We ran RPBE ΔSCF on r2SCAN+rVV10 geometries on a Ru atom (bonded to 6 C, and to 3 Ru of the surface) of intact adsorbed (2,4-dimethylpentadienyl)(ethylcyclopentadienyl)ruthenium on Ru(0001) (clean surface) (coverage 0.99 × 10¹⁴ cm⁻²) (remark: its lab check passed, but had no case like this; partly dissociated, with a bond stretched by over 18%; less sure for a transition metal in a compound) and found that its core-level Ru 3d5/2 binding energy (from the Fermi level, calibrated to one measured line) is 279.77 eV and its core-level Ru 3d5/2 binding-energy shift (relative to the substrate's own line) is -0.22 eV.
We ran r2SCAN ΔSCF on r2SCAN+rVV10 geometries on a surface Ru atom (bonded to 6 Al and 4 Ru, and to 2 C of the adsorbate; 0.2 Å above the adsorbate-free surface's top heavy atom) beside intact adsorbed tricarbonyl(1,3-cyclohexadiene)ruthenium on bare RuAl (110) substrate (coverage 1.00 × 10¹⁴ cm⁻²) (remark: its lab check passed, but had no case like this; its calibration, in a metal, may not carry over) and found that its core-level Ru 3d5/2 binding energy (from the Fermi level, calibrated to one measured line) is 279.25 eV.